Simulation summary

| compound | space group | case | functional | remark | result |
|---|---|---|---|---|---|
| clean Ru(0001) surface | - | C atom (bonded to O and Cr; one of 3 alike) of intact adsorbed Cr(CO)6, coverage 0.99 per nm² | r²SCAN+rVV10 | at best metastable, as a reacted form is lower | bond length C-O 1.14 Å; bond length C-Cr 1.89 Å; height above the adsorbate-free surface's top heavy atom 3.6 Å |
| HfO2(-111) (monoclinic, hydroxylated, 2.3 terminal OH + 2.3 bridging OH + 2.3 H2O per nm²) | - | C atom (bonded to O and 2 C; one of 2 alike) of intact adsorbed acetylacetone (enol), coverage 0.76 per nm² | r²SCAN+rVV10 | at best metastable, as a reacted form is lower | bond length C-O 1.26 Å; shortest bond length C-C 1.42 Å; longest bond length C-C 1.49 Å; height above the adsorbate-free surface's top heavy atom 1.3 Å |
| bare (0001) β-Si3N4 | - | C atom (in C12H9Co2O6; bonded to O and Co, and to N of the surface; one of 2 alike) of reacted dicobalt hexacarbonyl tert-butylacetylene (split into C12H9Co2O6 (on N and Si) and H (on N)), coverage 0.67 per nm² | r²SCAN+rVV10 | the surface is metastable, as it has a lower form; other products may be lower | bond length C-O 1.30 Å; bond length C-Co 1.90 Å; bond length C-N (to the surface) 1.43 Å; height above the adsorbate-free surface's top heavy atom 0.9 Å |
| hydroxylated α-Al2O3(0001) (15.3 bridging OH/nm²) | - | C atom (in a molecule with no bond to the surface; bonded to O and Co; one of 2 alike) of intact adsorbed CoCp(CO)2, coverage 0.73 per nm² | r²SCAN+rVV10 | - | bond length C-O 1.15 Å; bond length C-Co 1.71 Å; height above the adsorbate-free surface's top heavy atom 3.0 Å |
| ordered Hf0.5Zr0.5O2 | Pc | Sc–C defect pair (Sc(Hf)–C(O)), polar orthorhombic phase, Hf and Zr in alternate (001) planes, charge -1, at a 3-fold site of O, C1 symmetry | RPBE at r²SCAN's lattice | - | bond length C-O (at the defect) 1.525 Å |
| clean Ta(110) surface | - | C atom (in CO; bonded to O, and to 4 Ta of the surface) of reacted W(CO)6 (split into C5O5W (on Ta) and CO (on Ta)), coverage 0.81 per nm² | r²SCAN+rVV10 | other products may be lower | bond length C-O 1.35 Å; shortest bond length C-Ta (to the surface) 2.02 Å; longest bond length C-Ta (to the surface) 2.49 Å; height above the adsorbate-free surface's top heavy atom 1.1 Å |